Calculated properties

crystal, symmetry, functional, result
Lu8Si4O19(O2), P1, PBE0, computed E_g^dir 6.90 eV; ρ 7.26 g/cm³; decomposition energy ΔE_d (compound minus competing phases) 40 meV per atom
Tl2Zn3Se4, P-4m2, hybrid DFT (HSE06), computed E_g^dir 1.65 eV